First-principles data

β-Si3N4(0001) slab terminated by 6.0 NH2 and 6.0 NH per square nanometer of surface, surface N atom (bonded to 2 H, and to Si of the adsorbate; accepting an H bond from N, donating an H bond to N; 1.0 Å above the adsorbate-free surface's top heavy atom) beside reacted SiF2 (turned into F2H2NSi (with NH2 from the slab, on Si)), at a coverage of 0.67/nm² / PBEsol ΔSCF on r2SCAN+rVV10 geometries (remark: its lab check passed, but had no case like this; other products may be lower) / core-level N 1s binding energy (from the vacuum level of the adsorbate-free surface, calibrated to one measured line): 402.59 eV / core-level N 1s binding-energy shift (relative to the substrate's own line): 2.04 eV
gaseous tris(dimethylamido)gallium (Ga(NMe2)3), N atom (bonded to 2 C and Ga; one of 3 alike), isolated-molecule calculation / HSE06 ΔSCF on r2SCAN+rVV10 geometries (remark: its lab check passed, but lacked some of these elements) / core-level N 1s binding energy (from the vacuum level, calibrated to one measured line): 403.57 eV / core-level N 1s binding-energy shift (relative to N bonded to 3 H in gaseous NH3): -1.95 eV
clean TiN(100) surface, surface N atom (bonded to 5 Ti, and to Hf of the adsorbate; 0.1 Å above the adsorbate-free surface's top heavy atom) beside the adsorbed product of the step Hf(NMe2)4 → Hf(NMe2)3* + NMe2*, at a coverage of 0.86/nm² / RPBE ΔSCF on r2SCAN+rVV10 geometries (remark: its lab check passed, but had no case like this; the program warned about the relaxation's electronic state; the product may have lower forms) / core-level N 1s binding energy (from the Fermi level, calibrated to one measured line): 397.49 eV / core-level N 1s binding-energy shift (relative to the substrate's own line): 0.27 eV
adsorbate-free Cu(111), N atom (bonded to 2 H and N, and to Cu of the surface; one of 2 alike) of intact adsorbed N2H4, at a coverage of 1.14/nm² / PBEsol ΔSCF on r2SCAN+rVV10 geometries / core-level N 1s binding energy (from the Fermi level, calibrated to one measured line): 400.91 eV
clean NiAl(110) surface, N atom (bonded to 2 C and Hf, and to Al of the surface) of intact adsorbed HfCp(NMe2)3, at a coverage of 1.08/nm² / PBEsol ΔSCF on r2SCAN+rVV10 geometries (remark: its lab check passed, but had no case like this; the hole is probably overscreened in this small cell) / core-level N 1s binding energy (from the Fermi level, calibrated to one measured line): 398.94 eV
gaseous trimethylamine (NMe3), N atom (bonded to 3 C), isolated-molecule calculation / HSE06 ΔSCF on r2SCAN+rVV10 geometries / core-level N 1s binding energy (from the vacuum level, calibrated to one measured line): 404.79 eV / core-level N 1s binding-energy shift (relative to N bonded to 3 H in gaseous NH3): -0.73 eV
adsorbate-free Rh(111), N atom (in C6H18N3Sn; bonded to 2 C and Sn) of reacted Sn(NMe2)4 (split into C6H18N3Sn (on Rh) and C2H6N (on Rh)), at a coverage of 1.01/nm² / PBEsol ΔSCF on r2SCAN+rVV10 geometries (remark: its lab check passed, but had no case like this; other products may be lower; the hole is probably overscreened in this small cell; a charge-transfer final state, so the main line may lie higher) / core-level N 1s binding energy (from the Fermi level, calibrated to one measured line): 398.09 eV
gaseous (3-dimethylaminopropyl)dimethylindium (InMe2(dmp)), N atom (bonded to 3 C and In), isolated-molecule calculation / HSE06 ΔSCF on r2SCAN+rVV10 geometries (remark: its lab check passed, but lacked some of these elements) / core-level N 1s binding energy (from the vacuum level, calibrated to one measured line): 405.54 eV / core-level N 1s binding-energy shift (relative to N bonded to 3 H in gaseous NH3): 0.02 eV
α-cristobalite SiO2(101) with 4.9 single silanols per nm², N atom (in C9H23HfN2O; bonded to 2 C and Hf; one of 2 alike) of the adsorbed product of the step O-Hf(NEtMe)3* + iPrOH → O-Hf(NEtMe)2(OiPr)* + HNEtMe (earlier: Hf(NEtMe)4 binds at O-H and loses NEtMe as HNEtMe), coverage 0.61 per nm² / r2SCAN ΔSCF on r2SCAN+rVV10 geometries (remark: its lab check passed, but had no case like this; the product may have lower forms) / core-level N 1s binding energy (from the vacuum level of the adsorbate-free surface, calibrated to one measured line): 402.64 eV
clean α-Al2O3(0001), N atom (bonded to 2 C and Si, and to Al of the surface; one of 2 alike) of intact adsorbed SiH(NMe2)3, at a coverage of 0.73/nm² / HSE06 ΔSCF on r2SCAN+rVV10 geometries (remark: its lab check passed, but had no case like this) / core-level N 1s binding energy (from the vacuum level of the adsorbate-free surface, calibrated to one measured line): 405.49 eV
Mo(110), with half a layer of O in threefold hollows (2×1), N atom (in C2H8NSi; bonded to 2 C and Si, and to Mo of the surface) of reacted SiH3(NMe2) (split into C2H8NSi (on Mo and O) and H (on Mo)), coverage 0.89 per nm² / r2SCAN ΔSCF on r2SCAN+rVV10 geometries (remark: its lab check passed, but had no case like this; other products may be lower) / core-level N 1s binding energy (from the Fermi level, calibrated to one measured line): 399.24 eV
adsorbate-free W(110), N atom (in C2H6N; bonded to 2 C, and to 2 W of the surface) of reacted Ta(NMe2)5 (split into C8H24N4Ta (on W) and C2H6N (on W)), at a coverage of 0.88/nm² / PBEsol ΔSCF on r2SCAN+rVV10 geometries (remark: its lab check passed, but had no case like this; other products may be lower) / core-level N 1s binding energy (from the Fermi level, calibrated to one measured line): 399.12 eV
amorphous HfO2 sandwiched between TiN(001) electrodes with 5.2 additional O atoms/nm², N atom (bonded to 6 Ti at 2.08 to 2.32 Å; 2.1 Å into the electrode from the electrode's outer plane) in a stack / r2SCAN ΔSCF (remark: atoms' shifts narrowly missed their lab check; one small model of the interface; the stack has a lower, rebuilt form) / core-level N 1s binding energy (from the Fermi level, calibrated to one measured line): 396.95 eV / core-level N 1s binding-energy shift (relative to the mean line inside the electrode): -0.34 eV
hydroxylated anatase TiO2(001), with 4.7 terminal OH per nm², N atom (in C11H24HfN3; bonded to 2 C and Hf; N-C 1.45 Å, N-Hf 2.08 Å) of reacted HfCp(NMe2)3 (turned into C11H24HfN3 (with H from the slab, on O)), coverage 0.78 per nm² / HSE06 ΔSCF on r2SCAN+rVV10 geometries (remark: its lab check passed, but had no case like this; the real surface's full reconstruction is left out; other products may be lower) / core-level N 1s binding energy (from the vacuum level of the adsorbate-free surface, calibrated to one measured line): 402.55 eV
adsorbate-free Ru(0001), N atom (bonded to N) of intact adsorbed N2, at a coverage of 0.99/nm² / r2SCAN ΔSCF on r2SCAN+rVV10 geometries / core-level N 1s binding energy (from the Fermi level, calibrated to one measured line): 398.66 eV
amorphous InGaZnO4 with a surface OH density of 6.9 nm⁻², N atom (bonded to 2 H and N; accepting an H bond from O) of intact adsorbed N2H4, at a coverage of 0.86/nm² / PBEsol ΔSCF on r2SCAN+rVV10 geometries (remark: its lab check passed, but had no case like this; one small patch, and a learned potential made the glass; the surface is metastable, as it has a lower form) / core-level N 1s binding energy (from the vacuum level of the adsorbate-free surface, calibrated to one measured line): 404.73 eV
bare Pd(111), N atom (in C2H6N; bonded to 2 C, and to 2 Pd of the surface) of the adsorbed product of the step SiMe3(NMe2) → SiMe3* + NMe2*, coverage 0.95 per nm² / RPBE ΔSCF on r2SCAN+rVV10 geometries (remark: its lab check passed, but had no case like this; the product may have lower forms) / core-level N 1s binding energy (from the Fermi level, calibrated to one measured line): 398.01 eV
Si3N4 on (1-100) GaN, mean line of the regular N atoms inside the amorphous Si3N4 in a stack / HSE06 ΔSCF (remark: one small model of the interface; includes this model's interface dipole) / core-level N 1s binding energy (from the valence band maximum of GaN, calibrated to one measured line): 394.93 eV
OH/H-terminated Si(100)-(2×1) (one of each per dimer, all OH on the same side of the dimer row), N atom (in C5H9N2, which has no bond to the surface; bonded to 3 C; one of 2 alike) of reacted 1,3-dimethylimidazol-2-ylidene (turned into C5H9N2 (with H from the slab, with no bond to the surface)), at a coverage of 0.85/nm² / PBEsol ΔSCF on r2SCAN+rVV10 geometries (remark: other products may be lower; less sure, as electrons probably drifted into a level that the hole pulls down) / core-level N 1s binding energy (from the vacuum level of the adsorbate-free surface, calibrated to one measured line): 406.83 eV
adsorbate-free Al(111), N atom (in C6H18HfN3; bonded to 2 C and Hf; one of 2 alike) of the adsorbed product of the step Hf(NMe2)4 → Hf(NMe2)3* + NMe2*, at a coverage of 0.91/nm² / RPBE ΔSCF on r2SCAN+rVV10 geometries (remark: its lab check passed, but had no case like this; the product may have lower forms; the hole is probably overscreened in this small cell) / core-level N 1s binding energy (from the Fermi level, calibrated to one measured line): 398.26 eV
orthorhombic Hf0.5Zr0.5O2 between TiN(111) electrodes with 5.6 more O per nm², N atom (bonded to 5 Ti at 1.98 to 2.29 Å; 1.9 Å from the defect's centre; 0.7 Å into the electrode from the electrode's outer plane that the polarization points towards) at interstitial H (2.6 Å into the electrode from the electrode's outer plane that the polarization points towards) in a stack / PBEsol ΔSCF on r2SCAN geometries (remark: atoms' shifts narrowly missed their lab check; one small model of the interface; the oxide has a head-to-head domain wall) / core-level N 1s binding energy (from the Fermi level, calibrated to one measured line): 397.44 eV / core-level N 1s binding-energy shift (relative to the mean line inside the electrode without the defect): 0.20 eV / initial-state part of the N 1s shift (relative to the mean line inside the electrode without the defect): 0.27 eV / final-state (screening) part of the N 1s shift (relative to the mean line inside the electrode without the defect): -0.07 eV
clean NiSi(010) (Pnma setting, b the shortest axis), N atom (bonded to 2 Si and 2 Ni of the surface) of adsorbed atomic N, at a coverage of 0.89/nm² / RPBE ΔSCF on r2SCAN+rVV10 geometries (remark: its lab check passed, but had no case like this; the thin slab distorts; the surface is metastable, as it has a lower form) / core-level N 1s binding energy (from the Fermi level, calibrated to one measured line): 396.67 eV
amorphous ZrO2 sandwiched between TiN(001) electrodes with 5.2 additional O atoms/nm², N atom (bonded to 5 Ti at 2.12 to 2.15 Å and 1 Zr at 2.64 Å; in the electrode's outer plane) in a stack / PBEsol ΔSCF on r2SCAN geometries (remark: atoms' shifts narrowly missed their lab check; one small model of the interface) / core-level N 1s binding energy (from the Fermi level, calibrated to one measured line): 396.91 eV / core-level N 1s binding-energy shift (relative to the mean line inside the electrode): -0.57 eV / initial-state part of the N 1s shift (relative to the mean line inside the electrode): -0.48 eV / final-state (screening) part of the N 1s shift (relative to the mean line inside the electrode): -0.09 eV
gaseous tetrakis(diethylamido)hafnium (Hf(NEt2)4), N atom (bonded to 2 C and Hf; one of 4 alike), isolated-molecule calculation / HSE06 ΔSCF on r2SCAN+rVV10 geometries (remark: its lab check passed, but lacked some of these elements) / core-level N 1s binding energy (from the vacuum level, calibrated to one measured line): 402.58 eV / core-level N 1s binding-energy shift (relative to N bonded to 3 H in gaseous NH3): -2.94 eV
clean β-Ga2O3(010) surface, N atom (in C2H6N; bonded to 2 C, and to 2 Ga of the surface) of the adsorbed product of the step SiMe3(NMe2) → SiMe3* + NMe2*, at a coverage of 0.73/nm² / HSE06 ΔSCF on r2SCAN+rVV10 geometries (remark: its lab check passed, but had no case like this; the surface is metastable, as it has a lower form; the product may have lower forms) / core-level N 1s binding energy (from the vacuum level of the adsorbate-free surface, calibrated to one measured line): 404.97 eV
hydroxylated (111)-oriented slab of bixbyite In2O3 with 3.4 bridged OH groups per nm², N atom (in C6H18HfN3; bonded to 2 C and Hf; accepting an H bond from O; one of 3 alike) of the adsorbed product of the step O-H* + Hf(NMe2)4 → O-Hf(NMe2)3* + HNMe2, at a coverage of 0.56/nm² / HSE06 ΔSCF on r2SCAN+rVV10 geometries (remark: its lab check passed, but had no case like this; the product may have lower forms) / core-level N 1s binding energy (from the vacuum level of the adsorbate-free surface, calibrated to one measured line): 401.83 eV
bare AlN(10-10), surface N atom (bonded to 3 Al, and to Si of the adsorbate; 0.1 Å above the adsorbate-free surface's top heavy atom) beside reacted SiH2Cl2 (split into ClH2Si (on Al and N) and Cl (on Al)), coverage 1.08 per nm² / PBEsol ΔSCF on r2SCAN+rVV10 geometries (remark: its lab check passed, but had no case like this; other products may be lower) / core-level N 1s binding energy (from the vacuum level of the adsorbate-free surface, calibrated to one measured line): 402.53 eV / core-level N 1s binding-energy shift (relative to the substrate's own line): 1.18 eV
gaseous imidazole, N atom (bonded to H and 2 C), isolated-molecule calculation / RPBE ΔSCF on r2SCAN+rVV10 geometries / core-level N 1s binding energy (from the vacuum level, calibrated to one measured line): 406.63 eV / core-level N 1s binding-energy shift (relative to N bonded to 3 H in gaseous NH3): 1.11 eV
Ir(111), with a quarter layer of O in fcc hollows (2×2), N atom (bonded to N, and to Ir of the surface) of intact adsorbed N2O, coverage 0.98 per nm² / RPBE ΔSCF on r2SCAN+rVV10 geometries (remark: at best metastable, as a reacted form is lower) / core-level N 1s binding energy (from the Fermi level, calibrated to one measured line): 400.50 eV
adsorbate-free cubic-phase TaN(100) with structural distortion, N atom (in C3H10NSi; bonded to H and Si, and to Ta of the surface) of reacted SiMe3(NHSiMe3) (split into C3H10NSi (on Ta) and C3H9Si (on Ta)), at a coverage of 0.65/nm² / PBEsol ΔSCF on r2SCAN+rVV10 geometries (remark: its lab check passed, but had no case like this; the thin slab distorts; the surface is metastable, as it has a lower form; the slab is probably too thin, so it may be 0.4 eV off; other products may be lower) / core-level N 1s binding energy (from the Fermi level, calibrated to one measured line): 397.32 eV / core-level N 1s binding-energy shift (relative to the substrate's own line): -1.31 eV
bare C54-TiSi2(001), N atom (bonded to 2 C and Hf, and to Ti of the surface; one of 2 alike) of intact adsorbed Hf(NMe2)4, coverage 0.64 per nm² / RPBE ΔSCF on r2SCAN+rVV10 geometries (remark: its lab check passed, but had no case like this; the thin slab distorts; the surface is metastable, as it has a lower form) / core-level N 1s binding energy (from the Fermi level, calibrated to one measured line): 398.31 eV
bare CoSi2(111), ending in a Si-Co-Si trilayer, N atom (in H7NSi3; bonded to 3 Si, and to Si of the surface) of reacted trisilylamine (split into H7NSi3 (on Co and Si), H (on Co) and H (on Co and Si)), coverage 0.91 per nm² / PBEsol ΔSCF on r2SCAN+rVV10 geometries (remark: its lab check passed, but had no case like this; other products may be lower) / core-level N 1s binding energy (from the Fermi level, calibrated to one measured line): 398.15 eV